Simulation summary

Formula	Symmetry	Theory	Result
Np1 O6 Tl3	Fm-3m	r²SCAN	energy above the convex hull 102 meV/atom; atomization energy per atom 4.39 eV atom⁻¹; calculated density 9.95 g/cc; energy of formation including the spin-orbit interaction -1.608 eV atom⁻¹
K2 La1 Pa1 Se4	P2/m	r2SCAN+rVV10	Fermi-level density of states g(E_F) in the presence of SOC 0.49 per eV per atom
Ag2 Ir1 Mg8	Immm	r²SCAN	ħω_p 4.99 eV; r.m.s. Fermi speed 7.59 ×10⁵ m/s; λ × ρ_0 15.7 ×10⁻¹⁶ Ω m²; minimum unscreened plasma frequency 3.88 eV; largest principal value of ω_p 5.95 eV; ρλ product along the best axis 12.0 ×10⁻¹⁶ Ω m²
Na4 O4 V1	P-1	r2SCAN+U	spacing between the uppermost valence band and the next one of like spin 0.00 eV